[r2SCAN ΔSCF on r2SCAN+rVV10 geometries] adsorbate-free CoSi2(111) cut to expose an intact Si-Co-Si sandwich layer, surface Co atom (bonded to 7 Si, and to Al of the adsorbate; 0.6 Å below the adsorbate-free surface's top heavy atom; one of 3 alike) beside reacted AlEt3 (split into C2H5Al (on Co and Si) and 2 × C2H5 (on Si)), surface coverage 0.91 nm⁻² (remark: its lab check passed, but had no case like this; other products may be lower): Co 2p3/2 binding energy shift relative to the substrate peak = -0.32 eV, Co 2p3/2 BE shift from the substrate line (initial-state part only) = -0.19 eV, ΔBE_final(Co 2p3/2) vs. substrate peak = -0.13 eV
[r2SCAN] Al (space group #225), fully relaxed (110)[1-10] shear deformation (remark: this method missed its lab check; in r2SCAN an instability sets in before the peak): theoretical strength in shear τth (first local maximum of the Cauchy stress) = 6.10 GPa, ideal-strength-to-shear-modulus ratio = 0.161
[scalar-relativistic PBE0] pair of neutral Se and Pb atoms in vacuum, energy: CM frame, scattering: classical, potential: repulsive part, state: lowest found (remark: not checked against measurements): momentum-transfer cross section at 100 eV = 5.15 Å², momentum-transfer cross section at 300 eV = 3.34 Å², momentum-transfer cross section at 1000 eV = 1.91 Å², momentum-transfer cross section at 3000 eV = 1.05 Å²
[r2SCAN+rVV10] α-cristobalite SiO2(101) with 4.9 single silanols per nm², etch step (*O)SiF3 + PF5(g) → *OPF4 + SiF4(g) (PF5 breaking the last Si-O back bond; once the site has reacted with 2 HF), 1.63 nm² cell (remark: not checked against measurements): reactant adsorption energy (negative if bound) = -0.38 eV, E_rxn (non-interacting products minus non-interacting reactants) = -0.17 eV, energy of reaction from infinitely separated reactants to surface-bound products prior to desorption = -0.46 eV, desorption energy of the gas-phase product = 0.29 eV
[PBEsol on HSE06 geometries] C (space group Fd-3m), Mg on C's site, charge +1, spin 3/2, about Td symmetry: total carbon spin population = 2.81 electrons, total magnesium spin population = 0.18 electrons
[HSE06 on r2SCAN geometries] a-In-Ga-O (cation ratio In:Ga = 1:1), Ga atom (bonded to 5 O; to 4 O without the defect; 3.61 Å from the defect) at interstitial H (charge -1; as H on metal; nearest metals In at 1.9 Å, In at 2.3 Å, In at 2.7 Å, In at 3.2 Å and Ga at 3.4 Å) (remark: such values missed their lab check; a learned potential made the glass; usually not the lowest form at this charge): ⁷¹Ga NMR quadrupolar coupling parameter C_Q = 23.5 MHz
[r2SCAN+rVV10] initially bare amorphous InGaZnO4, after replacing 3.4 O per nm² by S, reaction O(surface) + 1/2 S2(g) → S(surface) + 1/2 O2(g), 1.16 nm² cell (remark: not checked against measurements; one patch of a glass that a learned potential made): mean ΔE_rxn from zero up to this coverage = 0.45 eV
[transition-state theory on HSE06-D3(BJ)//r2SCAN+rVV10 with a CCSD(T) cluster correction] Si(110) with one H on each top Si atom, etch step I(g) → I (on its neighbour Si), with the surface's Si-Si parted (the first reaction of I• near the Si-Si chain bond of (*Si)(*SiH)2SiI), 1.25 nm^2 surface supercell (remark: this method missed its lab check on barriers; a barrierless path may exist; another bond may react more easily; semilocal DFT tends to lower or remove radicals' barriers; without the halogen atom's spin-orbit coupling): lg(r/s⁻¹) per free surface site at 25 °C, starting from the gas at a pressure of 1 Torr = 4.1, lg(r/s⁻¹) per free surface site at 250 °C, starting from the gas at a pressure of 1 Torr = 4.3, lg(r/s⁻¹) per free surface site at 600 °C, starting from the gas at a pressure of 1 Torr = 4.4
[RPBE//rev-vdW-DF2] the reaction MoCpN* → Mo(Cp)* + N* on Mo(111): activation barrier relative to the adsorbed reactant = 0.76 eV
[RPBE//r2SCAN+rVV10] β-phase Si3N4(0001) with mixed surface termination, 6.0 NH2 plus 6.0 NH per nm², etch step (*N)2SiF2 + H(g) → (*N)SiHF2 + *N• (H• breaking the Si-N back bond, from the Si side; once the site has reacted with 1 HF; the site also has a dative bond to *NH2), 1.50 nm^2 surface supercell (remark: not checked against measurements; other bonds change too): reaction energy from the separated reactants to the product, at the best site found = -0.18 eV
[ωB97M-V/SMD//B3LYP-D4] the aqueous oxidation of the Si-Si bond of Si(OSiH3)2(SiH3)-SiH3 (a cluster model of silicon under its native oxide) by HO2⁻, 3 further explicit waters, etchant at 1 mol/L, multistep oxidation (remark: this method missed its lab check; the change with temperature is unreliable; rough, as its top isn't a saddle): Gibbs free energy barrier at 80 °C (largest rise from the reactants or any preceding minimum) = 34.2 kJ mol⁻¹, base-10 logarithm of the per-bond Eyring rate in s⁻¹ at 80 °C and an etchant concentration of 1 mol L⁻¹ = 7.8
[PBEsol + dilute-defect thermodynamics with r2SCAN vibrations] CaSi2 (space group #166), point defect Ca_i, non-split, open-site interstitial, lowest E_f of those found (remark: not checked against measurements): lg cd at thermal equilibrium, 400 °C, stoichiometric material, cd per lattice site = -25.8, log₁₀ of the thermal-equilibrium defect concentration per lattice site at 400 °C for an 0.2 at.% Ca excess = -15.9, log₁₀ of the thermal-equilibrium defect concentration per lattice site at 400 °C for an 0.2 at.% Si excess = -29.5
[transition-state theory on rev-vdW-DF2//r2SCAN+rVV10] a-Al2O3 (7.2 OH/nm²), reaction [C2H3O2]* + WCl5 → Cl* + [C2H3O2]WCl4* at a full inhibitor layer of acetic acid (bound by AcOH + OH* → C2H3O2* + H2O; 5.4 per nm²), 1.11 nm² surface unit cell, gas-phase pressure of 10 Pa (remark: not checked against measurements; from a constrained structure, not a true saddle; one patch of a glass that a learned potential made; other bonds change too; the product can fall back, so it assumes a further step that takes 1 s; the reference layer relaxed to a lower form; the slab has a lower form; with estimated vibrations): log10(net TOF / s⁻¹) at 250 °C, without competing reactions = -14.3, log10(net TOF / s⁻¹) at 400 °C, without competing reactions = -14.2, log10(net TOF / s⁻¹) at 550 °C, without competing reactions = -14.2
[r2SCAN+rVV10] AlN(10-10), with one F on each top Al and one H on each top N, after replacing 4.3 N per nm² by 3 F each, 0.93 nm² cell (remark: a rebuilt layer, which a real surface needn't reach): number of broken back bonds per cell = 4
[transition-state theory with Eckart tunneling on ωB97M-V//ωB97X-D3(BJ)] exchange reaction MoO2F2(g) + SiH2Cl2(g) → MoO2ClF(g) + SiH2ClF(g) (remark: not checked against measurements): decadic logarithm of the reaction rate constant in cm³ per molecule per second at 100 °C in the high-pressure limit = -21.7, decadic logarithm of the reaction rate constant in cm³ per molecule per second at 200 °C in the high-pressure limit = -20.3, decadic logarithm of the reaction rate constant in cm³ per molecule per second at 300 °C in the high-pressure limit = -19.3, decadic logarithm of the reaction rate constant in cm³ per molecule per second at 400 °C in the high-pressure limit = -18.6
[rev-vdW-DF2] Mo(HI)(NH)I adsorbed on Mo/N-terminated β-Mo2N(001) (remark: the program warned about an electronic state; some starts fell apart, so it may be short-lived): Bader charge on the adsorbate (net) = -0.59 e, change in work function due to adsorption of one adsorbate per 1.08 nm² = -0.31 eV, ω_max of the adsorbate (harmonic) = 3380 cm^-1